Simulation summary

[r2SCAN on r2SCAN+rVV10 geometries] Al_Hf–V_O complex at the 180° (110) domain wall in orthorhombic Pca2_1 HfO2, with the tetragonal pattern reversed and the polar layers in register, charge +1, defect at (0, 0, 0) and (0.25, -0.25, 0.25) of the non-polar parent's cell, 3-fold O site, one defect per 73 Å² of wall (remark: not checked against measurements; uncorrected for its images' field, which can attract the wall): trapping energy of the defect at the domain wall, positive if attractive = 0.817 eV, defect energy offset between the two domains, magnitude = 0.001 eV